* the reaction SiH2CH3* → SiHCH3* + H* on Mo(110): rev-vdW-DF2 (remark: not checked against measurements) reaction energy relative to isolated adsorbed species, without coadsorbate interactions -0.38 eV
* bare Ru(0001) slab, reaction EtI → C2H4* + I* + H* (in which further bonds part too; EtI = iodoethane), slab cell with a surface area of 1.01 nm²: rev-vdW-DF2//r2SCAN+rVV10 (remark: not checked against measurements; other bonds change too) reaction energy to the adsorbed products relative to the separated reactants (annealed surface) -3.39 eV
* amorphous SiO2 surface with an OH density of 4.1 nm⁻², reaction O-H* + HfCl4 → O-HfCl3* + HCl at a full inhibitor layer of trimethoxy(propyl)silane (bound by Si(nPr)(OMe)3 + H* → SiC5H13O2* + CH4O; 2.8 per nm²), less one molecule per cell,, slab cell with a surface area of 1.45 nm²: HSE06-D3(BJ)//r2SCAN+rVV10 (remark: not checked against measurements; one patch of a glass that a learned potential made; the separated products may be too high; the slab has a lower form) overall energy change of reaction from isolated reactants to isolated products -0.94 eV